{"formula": "reaction TiI4* + Si* → TiI3* + SiI* on Si-terminated C49-TiSi2(021) (axes a < c < b)", "xc": "rev-vdW-DF2", "remark": "the surface itself rearranges", "Ti-I bond length in the transition state (breaking bond) [Å]": 3.54, "TS I···Si distance (bond formation) [Å]": 2.56, "rigid-slab imaginary frequency at the first-order saddle point, given as a positive number [cm^-1]": 34, "Bader charge on the adsorbate in the transition state (net) [e]": -0.26, "E_ZPE(TS) − E_ZPE(IS) [eV]": 0.00}
{"formula": "the reaction TiI4* + SiI3* → TiI3* + SiI4* on Si-terminated TiSi(210) (axes b < c < a)", "xc": "rev-vdW-DF2", "remark": "close to its periodic image, so may depend on the cell's size; a lower path, on which other bonds change too, may exist; a much lower path may exist", "Ti-I bond length in the transition state (breaking bond) [Å]": 3.41, "TS I···Si distance (bond formation) [Å]": 2.73, "rigid-slab imaginary frequency at the first-order saddle point, given as a positive number [cm^-1]": 32, "Bader charge on the adsorbate in the transition state (net) [e]": -0.70, "E_ZPE(TS) − E_ZPE(IS) [eV]": 0.01}